[r2SCAN+SOC] Br₅Ca₂Li (No. 63): valence spin splitting = 0.00 meV, valence spin splitting coefficient α = 0.00 eV Å, conduction spin splitting = 0.00 meV, conduction spin splitting coefficient α = 0.00 eV Å
[HSE06 hybrid DFT] As₂EuMg₂ (No. 164): calculated band gap = 1.03 eV
[r2SCAN+rVV10] Cl₄LiPd (No. 2): elastic constant (C44) = 6.9 GPa, elastic constant (C55) = 7.2 GPa, elastic constant (C66) = 17.7 GPa, elastic constant (C14) = 1.2 GPa, elastic constant (C15) = -0.1 GPa, elastic constant (C16) = 0.9 GPa
[r2SCAN+rVV10] Ra3SrTe4 (Cmmm): energy above hull = 22 meV/atom, cohesive energy = 4.11 eV/atom, density = 5.96 g/cm³, formation energy with spin-orbit coupling = -1.979 eV/atom
[r2SCAN meta-GGA] Ga₂ScY (No. 38): log moment slope with log volume = 0.10, hydrostatic bulk modulus = 75.8 GPa
[r2SCAN meta-GGA] CrSiZr (No. 129): net moment = 0.00 μB/atom
[r2SCAN meta-GGA] Ga₄Ir₄Mg₃ (No. 71): plasma frequency = 4.04 eV, rms Fermi velocity = 5.53 ×10⁵ m/s, resistivity times mean free path = 17.5 ×10⁻¹⁶ Ω m², lowest plasma frequency = 3.57 eV, highest plasma frequency = 4.28 eV, resistivity times mean free path along best axis = 15.6 ×10⁻¹⁶ Ω m²
[r2SCAN meta-GGA] As₃BiLa₂Ni₄ (No. 115): calculated band gap with spin-orbit coupling = 0.00 eV
[r2SCAN meta-GGA] CuNi₅ (No. 123): magnetisation = 0.63 T, spin polarisation at Fermi level = -73 %
[r2SCAN+U] Mn₃NdO₁₂V₄ (No. 148): mean electron mass = 2.70 m_e
[r2SCAN meta-GGA] RbSm2CuS4 (Cmcm): mean Bader basin volume (Rb) = 25.9 Å³, mean Bader basin volume (Sm) = 17.9 Å³, mean Bader basin volume (Cu) = 13.8 Å³, mean Bader basin volume (S) = 30.2 Å³
[r2SCAN meta-GGA] CuK₂MnS₄ (No. 70): hole mass (along a) = 0.49 m_e, hole mass (along c) = 13 m_e, hole mass (along b) = 32 m_e
[r2SCAN meta-GGA] GaIn₂Sn (No. 123): field gradient Vzz (In) = 6.13 ×10²¹ V/m², field gradient's asymmetry (In) = 0.12, quadrupole coupling size (In) = 114 MHz, highest NQR line (In) = 19.1 MHz, field gradient Vzz (Ga) = 4.01 ×10²¹ V/m², field gradient's asymmetry (Ga) = 0.00
[r2SCAN meta-GGA] Cd₂Na₄O₁₀Si₃ (No. 15): electron mass (along b) = 0.44 m_e, electron mass (at 4° from the normal to the ab plane) = 0.45 m_e, electron mass (at 4° from a) = 0.47 m_e
[r2SCAN meta-GGA] La6Al2SiS14 (P3): band centre from the valence band top (filled shells, S 3p) = -2.01 eV
[r2SCAN+rVV10] AgRhTe4 (P2/m): elastic constant (C11) = 66.5 GPa, elastic constant (C12) = 32.4 GPa, elastic constant (C13) = 17.6 GPa, elastic constant (C22) = 119 GPa, elastic constant (C23) = 24.8 GPa, elastic constant (C33) = 68.6 GPa
[r2SCAN meta-GGA] HoInMg (No. 189): field gradient Vzz (Mg) = 0.24 ×10²¹ V/m², field gradient's asymmetry (Mg) = 0.37, quadrupole coupling size (Mg) = 1.16 MHz, highest NQR line (Mg) = 0.340 MHz
[r2SCAN meta-GGA] B₄CaNi₆ (No. 164): electrons per atom (filled shells, Ni 3d) = 8.8, band centre from the Fermi level (filled shells, Ni 3d) = -2.08 eV, electrons per atom (filled shells, B 2p) = 2.9, band centre from the Fermi level (filled shells, B 2p) = -4.29 eV
[r2SCAN meta-GGA] InRh₆Y₅ (No. 71): mean Bader charge (Y) = 1.61 e, mean Bader charge (Rh) = -1.39 e, mean Bader charge (In) = 0.29 e
[r2SCAN+rVV10] Cl₂CsCuF (No. 69): energy of formation = -1.74 eV/atom
[r2SCAN meta-GGA] gehlenite (C2AS): quadrupole coupling size (Al) = 9.91 MHz, highest NQR line (Al) = 2.89 MHz, field gradient Vzz (Si) = 1.34 ×10²¹ V/m², field gradient's asymmetry (Si) = 0.00
[r2SCAN+rVV10] Se₅Sr₂ZnZr (No. 36): distance to the next valence band = 0.00 eV
[r2SCAN meta-GGA] Ca2PdGa10 (I4/mmm): electrons per atom (filled shells, Pd 4d) = 9.2, band centre from the Fermi level (filled shells, Pd 4d) = -4.06 eV, electrons per atom (filled shells, Ga 4s) = 1.1, band centre from the Fermi level (filled shells, Ga 4s) = -6.78 eV, electrons per atom (filled shells, Ga 4p) = 2.2, band centre from the Fermi level (filled shells, Ga 4p) = -3.64 eV
[r2SCAN meta-GGA] Pr₂S₅Th (No. 62): elastic constant (C44) = 44.5 GPa, elastic constant (C55) = 39.6 GPa, elastic constant (C66) = 41.0 GPa